1. In2NP (P3m1, trigonal): DFT-PBE (remark: without LO-TO splitting) top zone-centre optical mode 468 cm-1
2. ScSnInC2 (P-4m2, tetragonal): DFT-PBE (remark: without LO-TO splitting) top zone-centre optical mode 423 cm-1
3. ordered Sn0.5Si0.5O2 (Cmmm, orthorhombic), +1% (010) biaxial strain: rigid-ion Morse (force field) (remark: without LO-TO splitting) top zone-centre optical mode 921 cm-1
4. La2FeAlO6 (P4/mmm, tetragonal): CHGNet 0.3.0 (machine-learned potential) (remark: without LO-TO splitting) top zone-centre optical mode 641 cm-1
5. ZnGeI4, nanosheet: PET-OMat-S (machine-learned potential) (remark: without LO-TO splitting) top zone-centre optical mode 176 cm-1
6. GeBiSbSe4 (I-4m2, tetragonal): DFT (LDA) (remark: without LO-TO splitting) top zone-centre optical mode 136 cm-1
7. Mg2AsBr (R3m), at 2 GPa: DFT-PBE (remark: without LO-TO splitting) top zone-centre optical mode 342 cm-1
8. PtCu5 (C2/m, monoclinic): EAM (force field) (remark: without LO-TO splitting) top zone-centre optical mode 284 cm-1